First-principles data

Q: What does DFT (PBEsol) give for a single Ta atom adsorbed at the B step edge (triangular microfacet) of Pd(111) (remark: the same calculation in r2SCAN+rVV10 missed its lab check on barriers; the adatom is metastable, as it's lower once it enters or rearranges the surface; the program warned about an electronic state)?
A: The hopping barrier along the step's foot is 0.374 eV.

Task: estimate the r2SCAN+rVV10 result for a single Ti atom adsorbed at the B step edge (triangular microfacet) of Ru(0001) (remark: this method missed its lab check on barriers; the slab's magnetism may be an artefact).
Answer: hopping barrier along the step's foot 0.223 eV

Q: What does r2SCAN+rVV10 give for a single Sn adatom at a densely packed step edge of Nb(110) (remark: this method missed its lab check on barriers; the slab's magnetism may be an artefact)?
A: The hopping barrier along the step's foot is 0.427 eV.

Q: What does DFT (PBEsol) give for a single Mo adatom at a close-packed step of Al(100) (remark: the same calculation in r2SCAN+rVV10 missed its lab check on barriers; the adatom is metastable, as it's lower once it enters or rearranges the surface; it may sink or react before it hops; functionals disagree on its spin)?
A: The hopping barrier along the step's foot is 0.373 eV, the barrier for descending the step by a hop, from its upper edge is 2.295 eV and the barrier for descending the step by exchange, from its upper edge is 0.014 eV.